Calculated properties

Crystal, Symmetry, Case, Theory, Remark, a_iso(²⁷Al) [MHz], b(²⁷Al) = (A_∥ − A_iso)/2 [MHz]
sapphire (aluminum oxide), -, "vacancy–germanium defect pair (Vac(Al)–Ge(Al)), charge 0, spin 1, about C1 symmetry, nucleus: Al with 6 O at 1.82 to 2.00 Å, 1.93 Å from the atom with the most spin", PBEsol on HSE06 geometries, the ground state is unsure; the isotropic part lacks core polarization, -9.15, 0.41
wurtzite aluminum nitride, P63mc, "nitrogen-on-aluminum antisite (N(Al)), charge -2, spin 1, about Cs symmetry, nucleus: Al with 4 N at 1.88 to 1.89 Å, 4.47 Å from the atom with the most spin, mean of 2 alike", r2SCAN on HSE06 geometries, the isotropic part lacks core polarization, 2.82, 0.39